Calculated properties

Within DFT (r2SCAN), monoclinic NbFePt$_3$ in C2/c, #15 is found to have a total magnetic moment per atom of 0.63 μB per atom.
Within hybrid DFT (HSE06), cubic KNa$_4$Cu$_3$F$_{12}$ in Im-3, #204 is found to have a size of the largest magnetic moment inside any copper atomic sphere of 0.61 Bohr magnetons.
monoclinic TaMo$_2$Te$_6$ in C2/m, #12 was studied in hybrid DFT (HSE06), where its calculated VBM–CBM gap equals 0.00 eV.
triclinic C$_4$H$_3$Br$_3$N$_2$ in P-1, #2 was studied in r²SCAN+rVV10, where its mean Bader charge on carbon atoms equals 0.56 e, its mean Bader charge on hydrogen atoms equals 0.08 e, its mean Bader charge on nitrogen atoms equals -1.25 e and its mean Bader charge on bromine atoms equals 0.01 e.
Within r²SCAN+rVV10, monoclinic C$_6$H$_4$HgN$_4$S$_2$ in C2/c, #15 is found to have a second-order elastic constant C$_{44}$ of 12.7 GPa, a second-order elastic constant C$_{55}$ of 5.9 GPa, a second-order elastic constant C$_{66}$ of 4.5 GPa, a second-order elastic constant C$_{15}$ of -2.3 GPa, a second-order elastic constant C$_{25}$ of -2.6 GPa and a second-order elastic constant C$_{35}$ of -1.0 GPa.
hexagonal Cu$_2$ZrAl in P6$_3$/mmc, #194 was studied in DFT (r2SCAN) (remark: metallic, and in good metals electrons carry most of the heat), where its Wiedemann–Franz estimate of κ$_e$ at T = 300 K equals 29 W m⁻¹ K⁻¹, its Pugh's ductility index (B/G) equals 1.83, its longitudinal speed of sound equals 6.00 km s⁻¹, its S-wave velocity V$_S$ equals 3.38 km s⁻¹, its average speed of sound equals 3.76 km s⁻¹, its Debye temperature θ$_D$ equals 451 K and its minimum lattice thermal conductivity κ$_{min}$ equals 1.2 W m⁻¹ K⁻¹.
Ba2Mg4AgIn3 in P-4m2 was studied in DFT (r2SCAN), where its real permittivity ε′ at 633 nm equals -4.9 and its imaginary part of the relative permittivity at 633 nm equals 11.
Within DFT (r2SCAN), orthorhombic Sc$_3$MgO in Pmmm, #47 is found to have a bare intraband plasma frequency ħω_p of 3.14 eV, a minimum unscreened plasma energy over polarizations of 2.34 eV, an energy of the lowest-lying plasmon of 8.60 eV, a quasi-static Q$_{LSPR}$ (−ε$_1$/ε$_2$) at 633 nm of 0.33, an opaque-surface solar absorptance α$_{sol}$ of 45 % and a T$_{vis}$ of a 10 nm film of 34 %.
Within r²SCAN+rVV10, Sr8P5Te in I-4 is found to have a compression modulus of 43 GPa.
Within DFT (r2SCAN), recoil-free γ-ray resonance absorption by iridium-193 in orthorhombic Sc$_3$IrCu in Cmcm, #63 is found to have an Ir Mössbauer isomer shift with respect to iridium metal of 2.36 mm/s.
Within hybrid DFT (HSE06), orthorhombic Cu$_3$O$_2$(AsO$_4$) in Cmc2$_1$, #36 is found to have a size of the largest magnetic moment inside any copper atomic sphere of 0.76 Bohr magnetons.
Within DFT (r2SCAN), CaNi2Si2 in P4/nmm is found to have a hyperbolic bandwidth of 0.00 eV and a mean imaginary part of the interband dielectric function from 800 to 2500 nm of 38.